At the r²SCAN+rVV10 level, triethylaluminium adsorbed on a full inhibitor layer of (dimethylamino)trimethylsilane (bound by SiMe3(NMe2) + H* → SiC3H9* + C2H7N; 0.7 per nm²) on model SiOCH: methylated a-SiO<sub>2</sub>, 2.8 Si-CH<sub>3</sub> nm⁻², 1.4 OH nm⁻² (1.45 nm² supercell) (remark: not checked against measurements; one patch of a glass that a learned potential made; the slab may have a lower form) shows an energy change on adsorption of the intact molecule (negative if bound) of -0.82 eV.